Calculated properties

r2SCAN+SOC gives orthorhombic CSi6Sn3 (100) (space group Imm2) (film thickness 7.8 Å) a calculated band gap E_g of 0.00 eV.
HSE gives monoclinic Bi3Se2Te2 (110) (space group C2/m) (film thickness 8.3 Å) a calculated band gap E_g of 0.30 eV.
HSE gives rhombohedral Ni2Ru5 (11-20) (space group R-3m) (film thickness 6.6 Å) a calculated band gap E_g of 0.00 eV.
HSE12s predicts that NbB (space group I41/amd) has a calculated band gap E_g of 0.00 eV. In the lab, NbB (B_f, Cmcm) shows a band gap of 0 eV (a metal, no gap).
HSE predicts that K2Ag2GeSe4 (space group Fddd) has a calculated band gap E_g of 2.17 eV. Measurements on K2Ag2GeSe4 (orthorhombic) find a band gap of 2.0 eV.
r2SCAN+SOC gives tetragonal HfPt2 (101) (space group I4/mmm) (film thickness 12.7 Å) a calculated band gap E_g of 0.00 eV.
r²SCAN gives a sheet of Zr3S2Se3Te (space group Cm) (2 layers) a calculated band gap E_g of 0.24 eV.
r²SCAN predicts that rhombohedral F3H5Lu8O8 (space group R3m) has a calculated band gap E_g of 4.20 eV.
HSE predicts that tetragonal Mo4W5 (101) (space group I4/mmm) (film thickness 11.9 Å) has a calculated band gap E_g of 0.00 eV.
N12-SX gives Ni2Pt2Al3Si5 (space group Fmm2) a calculated band gap E_g of 0.00 eV.
MS-B86bl gives rhombohedral In8Pt6Si (space group R-3) a calculated band gap E_g of 0.00 eV.
DFT-LDA predicts that hexagonal CoGeNb (space group P6_3mc) has a calculated band gap E_g of 0.00 eV.
HSE gives a sheet of WMoSTe3 (space group P21/m) (1 layer) a calculated band gap E_g of 1.61 eV.
HSE predicts that orthorhombic AgCu6 (010) (space group Immm) (film thickness 5.2 Å) has a calculated band gap E_g of 0.00 eV.
BEEF-vdW gives O3-NaS2Ti (11-20) (film thickness 10.4 Å) a calculated band gap E_g of 0.00 eV.
PBEsol+D3(BJ) gives trigonal Al4AsP2Sb (space group P3m1) a calculated band gap E_g of 0.39 eV.